o-HfO₂ (Pca2₁, orthorhombic), Al_{Hf}-Ta_{Hf} pair, charge -1, spin 1/2, about C1 symmetry, nucleus: Hf with 7 O at 2.02 to 2.28 Å, 3.42 Å from the atom with the most spin by PBEsol on HSE06 geometries (remark: the electron may be partly the host's own) -> local spin population from Voronoi analysis 0.015 electrons